First-principles data

r2SCAN+U predicts that SrCaMnTiO6 (space group P4mm, No. 99) has a ΔE to next VB (same spin) of 0.03 eV. r²SCAN gives Ta3Ga7 (space group C2/m, No. 12) a ρ × λ (worst axis) of 27.8 ×10⁻¹⁶ Ω m².